Calculated properties

Ta(HCl)(NH)Cl3 on N-terminated ε-TaN(10-11); rev-vdW-DF2 (remark: some starts fell apart, so it may be short-lived); shortest bond from adsorbate Ta to surface N 2.03 Å; shortest bond from adsorbate Ta to surface Ta 2.86 Å; shortest bond from adsorbate Cl to surface Ta 2.55 Å; shortest bond from adsorbate N to surface Ta 2.15 Å; longest Ta-Cl bond length within the adsorbate 2.80 Å; Cl-H bond length within the adsorbate 1.30 Å